Simulation summary

We ran HSE06 hybrid DFT on Zn on the Ag site (6-fold site) in Ag1 O3 Te1 (P2_1/m) (1 out of 8) (remark: doubtful: it includes the strain energy of another functional's geometry) and found that its ΔE_sub is -0.35 eV.